formula	case	method	remark	result
the transition state of the gas-phase ligand exchange NbH2F3 + AlH3 → NbH3F2 + AlH2F	singlet path	ωB97X-D3(BJ)	-	bond-forming Al···F distance 2.34 Å; Mayer bond order (MBO) of the Al–F bond being formed 0.19
SiO<sub>2</sub>/4H-SiC structure with polar interfaces	C atom (bonded to 3 Si at 1.79 to 1.80 Å; 2.0 Å from the defect's centre; 5.9 Å into the 4H-SiC from the interface at the C face (000-1) of 4H-SiC) at a Si vacancy (charge -2; spin moment 2 μB; 3.8 Å into the 4H-SiC from the interface at the C face (000-1) of 4H-SiC) in a stack	r2SCAN ΔSCF on HSE06 geometries	atoms' shifts narrowly missed their lab check; one small model of the interface; the mean of any spin-split line	C 1s CLS vs. the same atom with the defect absent -2.57 eV
the reaction ZrCpCl3* + Si* → ZrCpCl2* + SiCl* on Si-terminated ZrSi2(021) (axes c < a < b)	-	harmonic transition-state theory on r2SCAN+rVV10//rev-vdW-DF2	the same calculation in rev-vdW-DF2 missed its lab check on barriers	base-10 logarithm of the per-site forward rate constant in s⁻¹ at 200 °C and unit coverages 5.9; base-10 logarithm of the per-site forward rate constant in s⁻¹ at 300 °C and unit coverages 7.0; base-10 logarithm of the per-site forward rate constant in s⁻¹ at 400 °C and unit coverages 7.8; log10 of the reverse reaction rate per site in s⁻¹ at unit coverages and 300 °C 1.1
MoF<sub>6</sub>* dissociation to MoF<sub>5</sub>* + F* on the (112) face of Si-terminated tetragonal MoSi<sub>2</sub> carrying 3.2 N(CH<sub>3</sub>)<sub>2</sub> per nm²	lateral cell area: 1.24 nm²	optB88-vdW//rev-vdW-DF2	the same calculation in rev-vdW-DF2 missed its lab check on clean surfaces' barriers; the saddle is mainly another motion than the bond's breaking; the clean surface's value is doubtful; it binds differently on the clean surface	change in apparent activation energy relative to the clean surface, both measured from the gas phase 0.00 eV
slab model of the tetragonal Hf<sub>0.5</sub>Zr<sub>0.5</sub>O<sub>2</sub> (101) surface (P42/nmc, free-standing, 8 cation layers)	indexed with a = 3.6 Å, b = 3.6 Å, c = 5.2 Å, Hf and Zr on alternating planes, each surface with 4 × (2 F in place of one O) per 45 Å²	LDA on r2SCAN+rVV10 geometries	not checked against measurements; it may have no barrier to the lower form; only metastable	surface energy per unit area (mean of both faces, relative to the crystal and free HF and H2O at 0 K) -1.07 J m-2; relative energy ΔE with the bulk m-phase (P21/c) and isolated HF and H<sub>2</sub>O at 0 K as reference states -104.2 meV per cation; magnitude of the vacuum-level step across the film 0.08 eV
4H-SiC	Au<sub>Si</sub> defect, 4H polytype, charge -2, spin 1/2, on the hexagonal site of Si, about Cs symmetry, nucleus: Si with 4 C at 1.82 to 1.90 Å, 3.1 Å from the atom with the most spin, mean of 4 alike	r2SCAN on HSE06 geometries	the isotropic part lacks core polarization	²⁹Si Fermi contact term 12.1 MHz; axial spin-dipolar term b of the ²⁹Si A-tensor (A∥ = a<sub>iso</sub> + 2b) -0.33 MHz
wurtzite BeO	B<sub>Be</sub> defect, total magnetic moment 1 μB for q = -2 and 0 μB for q = -3, metastable configuration at q = -2	DD-r2SCAN	one charge is never the lowest (negative U); one vibration describes it poorly; such barriers missed their lab check, and real ones can be far lower	classical e⁻ capture barrier (CCD curve crossing, q<sub>initial</sub> = -2) 0.01 eV; Marcus electron-capture barrier, q = -2 0.00 eV
Al2O3 on GaN(0001)	N atom (bonded to 3 Ga at 1.84 to 1.85 Å; 2.2 Å from the defect's centre; 3.5 Å into the GaN from the interface at the N face (000-1) of GaN) at a Ga vacancy (charge -3; 4.2 Å into the GaN from the interface at the N face (000-1) of GaN) in a stack	PBEsol ΔSCF on HSE06 geometries	atoms' shifts narrowly missed their lab check; one small model of the interface; the glass has partly ordered	N 1s core-level shift relative to the mean binding energy inside defect-free GaN -2.36 eV; initial-state term of the N 1s XPS chemical shift, measured from the mean peak position within the GaN layer of the defect-free model -2.44 eV; screening contribution to the N 1s core-level shift, referenced to the average inside the GaN without the defect 0.08 eV